| Compound | Symmetry | Case | Functional | Remark | Result |
|---|---|---|---|---|---|
| tantalum carbide (TaC) | No. 225 | N randomly substituted for C, 2.9 per 100 lattice sites, or 6% of the C sites | PBEsol | - | typical nearest-neighbour N–N separation 4.72 Å; typical d_NN(N→C) 3.12 Å; typical d_NN(N→Ta) 2.25 Å; typical nearest-neighbour C–C separation 3.13 Å; typical d_NN(C→Ta) 2.21 Å; typical nearest-neighbour Ta–Ta separation 3.10 Å |
| Al self-diffusion along the Σ3 (111)[1-10] symmetric tilt grain boundary in fcc Al | - | - | PBEsol | the same calculation in r2SCAN missed its lab check | activation enthalpy of diffusion in the [1-10] direction, including any defect formation enthalpy 1.29 eV; activation enthalpy of diffusion in the [11-2] direction, including any defect formation enthalpy 1.29 eV; change in diffusion activation energy from bulk to boundary (direction of lowest activation energy) -0.10 eV |
| amorphous oxide with a metal composition of In:Ga:Zn = 5:1:3 | - | O atom (bonded to 1 In, 1 Ga and 2 Zn; 2.56 Å from the defect) at an O vacancy (charge 0; the missing O was bonded to 3 In and 1 Ga; nearest metals In at 2.0 Å, In at 2.1 Å, In at 2.3 Å, Ga at 2.6 Å and In at 3.5 Å) | HSE06 on r2SCAN geometries | such values missed their lab check; a learned potential made the glass; it may ionize in a larger cell | ¹⁷O NMR quadrupolar coupling parameter C_Q 3.81 MHz |
| silicon (Si) | - | complex of an interstitial oxygen atom and platinum at a substitutional site, charge +1, spin 1/2, about Cs symmetry, nucleus: Si with 1 Pt at 2.33 Å and 3 Si at 2.35 to 2.37 Å, 2.33 Å from the atom with the most spin | r2SCAN on HSE06 geometries | probably depends on the cell's size | net unpaired spin inside the atomic Voronoi polyhedron 0.104 electrons |
| sigma-5 (310)[001] symmetric tilt grain boundary in fcc Cu with Zn impurity | - | substituting for Cu 1.6 Å from the boundary plane, one solute atom per 0.81 nm² | r2SCAN | this method missed its lab check | solute segregation energy, referenced to a substitutional site in bulk Cu (negative values favour segregation) -0.06 eV |
| amorphous Al3O3N network | - | over 5 cells of 112 atoms | PBE0-D3(BJ) on r2SCAN+rVV10 geometries | a learned potential made the glass | theoretical median Γ–Γ gap including band-tail levels 5.35 eV |
| cyclo-CCCH(O)CHCHCH adsorbed on Mo(321) | - | - | RPBE//rev-vdW-DF2 | the same calculation in rev-vdW-DF2 missed its lab check | E_form (ref. H2O(g), CH4(g), H2(g)) 6.79 eV |
| Ta(NH2)Br4* → Ta(NH)Br4* + H* on the N-terminated ε-TaN(10-11) surface | - | - | harmonic transition-state theory on optB88-vdW//rev-vdW-DF2 | the same calculation in rev-vdW-DF2 missed its lab check on barriers; only an estimate, as no saddle converged; a reactant or product has no intact minimum | common logarithm of the rate constant of the back reaction in s⁻¹ per site, at 300 °C and unit coverages -5.4 |
| gas-phase reaction Rh(dmap)3 + H2 → RhH(dmap)2 + Hdmap | - | dmap: 1-dimethylamino-2-propoxo | PBE0-D3(BJ) | not checked against measurements; oxidative addition wasn't searched | one-step barrier height in enthalpy at 298 K with respect to the free reactants 59.1 kJ/mol; entropy of activation at 298 K and 1 bar (elementary step, from separated reactants) -95 J/(mol K) |
| amorphous InGaZnO4 network | - | one He atom, at one cell's bottleneck, in a ring of 2 Ga, 2 Zn and 4 O atoms, centred 1.26 Å from the nearest atom of the undisturbed glass, closest contact He to O 2.07 Å | transition-state theory on r2SCAN+rVV10 | not checked against measurements; a learned potential made the glass; bonds of the glass change; the energy may include a settling of the glass; uncertain by an order of magnitude or more; a real film may be far more permeable | log10(P in mol/m/s/Pa) for the given cell, dilute-gas regime, 25 °C -43.6; log10(P in mol/m/s/Pa) for the given cell, dilute-gas regime, 200 °C -32.4; log10(P in mol/m/s/Pa) for the given cell, dilute-gas regime, 400 °C -26.8 |
| gaseous (SiH2O)3⁺ | - | doublet, cation of: cyclotrisiloxane | ωB97X-D3(BJ) | - | min. signed Hirshfeld charge on one O atom -0.34 e; most positive Hirshfeld charge on a single O atom -0.30 e; algebraically smallest Hirshfeld charge of an individual SiH2 moiety 0.51 e; most positive Hirshfeld fragment charge of any SiH2 unit 0.91 e; minimum Hirshfeld atomic spin population ρ_s(O) 0.00; maximum Hirshfeld spin population on a single O atom 0.07 |
| an As dangling bond (backed by one As, one Ga and one In) with O in place of the As near the interface of Al2O3 on As-terminated In0.5Ga0.5As(001) | - | 0.9 Å into the In0.5Ga0.5As from interface 1, the upper As-terminated (001) face of In0.5Ga0.5As against Al2O3 | HSE06 | one site in one model; this method missed its lab check | 75As isotropic hyperfine interaction at the main spin-bearing atom, charge state -1 -42.4 MHz |
| CpH on the Si/Ti-terminated Ti5Si3(0001) surface | - | - | RPBE//rev-vdW-DF2 | the same calculation in rev-vdW-DF2 missed its lab check on binding energies; its magnetic state may differ from rev-vdW-DF2's; the program warned about an electronic state | harmonic ΔG_ads at 200 °C, 10 Pa 0.56 eV; harmonic ΔG_ads at 300 °C, 10 Pa 0.84 eV; harmonic ΔG_ads at 400 °C, 10 Pa 1.11 eV |
| a 6-atom Ni cluster on bare β-Si3N4(0001) | - | lowest form found, unreacted with the surface | rev-vdW-DF2 | the same calculation in r2SCAN+rVV10 missed its lab check; the surface is metastable, as it has a lower form | E_b = [n E_adatom/slab − E_cluster/slab − (n − 1) E_slab]/n 0.00 eV; dissociation energy for loss of one atom as an isolated adatom -0.10 eV; energy per metal atom referenced to the bulk phase of the metal 0.35 eV; fragmentation energy into adsorbed clusters of 4 and 2 atoms -0.31 eV; fragmentation energy into adsorbed clusters of 3 and 3 atoms -0.33 eV |
| amorphous SiO2 with 4.1 OH per 100 Å² of surface | - | (diethylamino)trimethylsilane adsorbed, 1.45 nm² cell, gas at 10 Pa | transition-state theory on r2SCAN+rVV10 | not checked against measurements; one patch of a glass that a learned potential made; the slab has a lower form | base-10 logarithm of the equilibrium fractional coverage of the intact adsorbate at 250 °C, without reactions -5.2 |
| gas-phase H2O activation by IrH(CO)3 through oxidative addition to yield IrH2(OH)(CO)3 | - | - | transition-state theory with Eckart tunneling on ωB97M-V//ωB97X-D3(BJ) | this method missed its lab check on rates; may be far slower at low pressure | log10 of the fraction of collisions leading to reaction at 100 °C (high-pressure limit) -22.7; log10 of the fraction of collisions leading to reaction at 200 °C (high-pressure limit) -18.9; log10 of the fraction of collisions leading to reaction at 300 °C (high-pressure limit) -16.4; log10 of the fraction of collisions leading to reaction at 400 °C (high-pressure limit) -14.6 |
| gas-phase reaction ZrBr(OMe)3 → Zr(OMe)3 + Br | - | - | a collision-limit estimate on ωB97M(2)//PBE0-D3(BJ) | not checked against measurements | common logarithm of an upper bound on the high-pressure-limit rate constant in s⁻¹ at 200 °C -30.5; common logarithm of an upper bound on the high-pressure-limit rate constant in s⁻¹ at 300 °C -22.1; common logarithm of an upper bound on the high-pressure-limit rate constant in s⁻¹ at 400 °C -16.1 |
| antipolar orthorhombic (Pbca) ZrO2 with Ba on 3.12% of the cation sites and compensating vacancies on 1.56% of the O sites | - | clamped to the polar phase's (111) plane at -2% biaxial strain, in its own lowest orientation, one quasi-random Zr31BaO63 cell | r2SCAN | not checked against measurements | energy relative to the polar o-phase (Pca2_1) film -23.5 meV per formula unit |
| the reaction Al(CH3)* + H* → Al* + CH4* on Al/Sc-terminated Al3Sc(111) | - | - | rev-vdW-DF2 | - | length of the breaking Al-C bond in the transition state 2.16 Å; d(C–H) at the transition state for the incipient bond 1.54 Å; magnitude of the TS imaginary frequency with the slab atoms held fixed 1350 cm^-1; change in forward activation energy on including zero-point energy -0.05 eV |
| ZrO2 + 18.8 at.% Ce (cation basis), orthorhombic Pbca, antipolar | - | stress-free, one quasi-random Zr26Ce6O64 cell | r2SCAN+rVV10 | not checked against measurements | total energy relative to the ferroelectric orthorhombic phase (Pca21) -1.0 meV per formula unit |
| Ru(0001), with a quarter layer of O in hcp hollows (2×2) | - | C atom (in C10H9Ru; bonded to H, 2 C and Ru, and to Ru of the surface) of the adsorbed product of the step RuCp2 → C10H9Ru* + H* (RuCp2 dissociates at a C-H bond of a ring), coverage 0.99 per nm² | PBEsol ΔSCF on r2SCAN+rVV10 geometries | not checked against measurements; the product may have lower forms | binding-energy shift ΔE_B of the C 1s level from that of C bound to H, 2 C and Ru in gaseous Cp2Ru after addition of the adsorbate-free surface's work function φ -0.45 eV |
| gas-phase dissociation GaH2(OiPr)⁻ → GaH2 + OiPr⁻ | - | - | ωB97M-V//ωB97X-D3(BJ) | not checked against measurements | 0 K dissociation energy 2.55 eV |
| crystalline silicon (Fd-3m) with 7.7×10²⁰ cm⁻³ of aluminum impurities occupying 1.56% of the lattice sites | - | periodic array of neutral dopants, at the undoped r2SCAN lattice, no spin-orbit coupling | LAK on r2SCAN geometries | not checked against measurements | rigid-band Fermi energy measured downward from the valence band edge of the dopant-free host at matched hole density 0.254 eV; density of states at E_F with the host bands unperturbed and E_F shifted to give the same hole concentration 4.8e+21 per eV per cm³ |
| bilayer van der Waals heterostructure of SnS2 on H-MoTe2 in the antiparallel AbA BaC configuration | - | sites lettered from the bottom, anions in capitals, strained to a common lattice | r2SCAN+rVV10 | not checked against measurements | valence band edge E_v(K) relative to the vacuum above the top surface -5.272 eV; fraction of the VBM state localized on layer 1 from the bottom 100 %; fraction of the VBM state localized on layer 2 from the bottom 0.00 %; E_C(M) − E_vac,top -5.076 eV; fraction of the CBM state localized on layer 1 from the bottom 6 %; fraction of the CBM state localized on layer 2 from the bottom 94 % |
| monoclinic hafnium oxide | No. 14 | interstitial boron atom, net spin 0 μB at charge +3 and 1 μB at charge +2, in a metastable form at charge +2 | HISS | one charge is never the lowest (negative U); such values missed their lab check | vertical absorption energy for exciting an electron from the defect at charge +2 to the conduction band 2.09 eV |
| cleavage of the Co(NH2)–NH2 bond in gas-phase Co(NH2)2 | - | - | CCSD(T)//ωB97X-D3(BJ) | not checked against measurements | BDE(0 K) 3.71 eV |
| interstitial C at the Σ3 (111)[1-10] symmetric tilt grain boundary in fluorite NiSi2 | - | one solute atom per 0.88 nm² | PBEsol | not checked against measurements | free-surface minus interface segregation energy per solute atom (Rice-Wang, negative = embrittling), with the most stable site on either fracture surface -0.02 eV |
| ligand loss from adsorbed Rh(cyclo[C(CH2)CHCHCHCH])(chd) to give Rh(chd)* and cyclo[C(CH2)CHCHCHCH]* on Rh(111) | - | chd: 1,3-cyclohexadiene | r2SCAN+rVV10//rev-vdW-DF2 | the same calculation in rev-vdW-DF2 missed its lab check; no saddle, as the path falls straight to the products; the slab's lower magnetic state isn't used | maximum energy along the proposed reaction path, relative to the adsorbed reactant 0.20 eV |
| aqueous conversion of [Cu(C2H3N)(H2O)3]⁺ (distorted tetrahedral, singlet, ligand bound by 1 N) to [Cu(C2H3N)(H2O)2]⁺ (trigonal planar, singlet, ligand bound by 1 N) | - | balanced by liquid water; ligand, in any protonation state: acetonitrile | r2SCAN-D4/SMD//B3LYP-D4 with no outer waters | not checked against measurements | standard Gibbs energy change (ΔG°, 25 °C) -0.1 kJ/mol |
| planar-constrained hexagonal h-AlN with 4.17% of the cations replaced by Mg and 2.08% by Ta | - | stress-free, one quasi-random Al45Mg2TaN48 cell | r2SCAN+rVV10 | - | average volume per cation 19.68 Å^3; c/a lattice parameter ratio 1.256 |
| gaseous Mo(O2CH)3⁻ | - | anion of: tris(formato)molybdenum | ωB97M-V//ωB97X-D3(BJ) | - | 2S+1 (ground state) 5 |
| monoclinic zirconia | No. 14 | molybdenum substitutional on zirconium, net spin 2 μB at charge 0 and 3 μB at charge -1 | DD-r2SCAN | from an extrapolated curve; such barriers missed their lab check, and real ones can be far lower | E_b,n (classical, CC diagram, q = 0 before capture) 0.04 eV |